- SiH2Cl2* → SiH2Cl* + Cl* on the Si-terminated NbSi2(10-12) surface with 3.9 N(CH3)2/nm² preadsorbed, surface cell area 1.53 nm²: rev-vdW-DF2 (remark: the barrier may be far too high, as the path may not begin at the reactant's lowest pose; the layer rearranges into a higher form than its reference, and a lower one may exist; getting through the layer probably has a higher barrier; the saddle is mainly another motion than the bond's breaking; further bonds break past the saddle) breaking Cl-Si bond distance at the TS 2.23 Å, transition-state imaginary-mode wavenumber with immobile slab atoms, sign dropped 444 1/cm, net Bader charge of the adsorbate at the transition state -1.14 e, E_ZPE(TS) − E_ZPE(IS) -0.13 eV